formula & space group & system & method & result \\
\hline
PdZnIn4 & No. 123 & - & PBEsol & D(E) averaged from about 0.2 eV below to about 0.2 eV above E_F 0.356 states/eV per atom; Hill shear modulus 26.55 GPa; Young's modulus (Voigt–Reuss–Hill average) 70.07 GPa; C11 106.2 GPa; C12 52.05 GPa; C13 46.44 GPa \\
Heusler Ni2CuSn & - & +1.5% uniaxial strain along [001] & r2SCAN & D(E) averaged from about 0.2 eV below to about 0.2 eV above E_F 0.523 states/eV per atom; average v_F 6.427 10⁵ m/s; strain energy per atom 0.121 meV/atom; uniaxial tensile stress (negative in compression) 0.028 GPa \\
Tl2RuCl2Br4 & No. 12 & - & N12 & D(E) averaged from about 0.2 eV below to about 0.2 eV above E_F 0.596 states/eV per atom; spin polarization P close to the Fermi level -98.41 %; largest local spin magnetic moment μ_spin 1.325 μB \\
SrCuO2 & Cmmm & on the lattice of SrAgO2 & HLE17 & D(E) averaged from about 0.2 eV below to about 0.2 eV above E_F 0.445 states/eV per atom \\